First-principles data

Compound & Space group & Functional & Formation energy [eV atom⁻¹] \\
\hline
MgZn2O3 & Cmc21 & PBEsol & -1.90 \\